Computed values

We ran PBEsol ΔSCF on r2SCAN+rVV10 geometries on a surface Rh atom (bonded to 9 Rh, and to N of the adsorbate; 0.1 Å above the adsorbate-free surface's top heavy atom; one of 3 alike) beside intact adsorbed NH on Rh(111) (clean surface) (at a coverage of 1.01/nm²) and found that its Rh 3d5/2 core-level binding energy (CLBE, Fermi-level reference, aligned to one measured peak) is 307.11 eV and its Rh 3d5/2 binding energy shift relative to the substrate peak is -0.11 eV.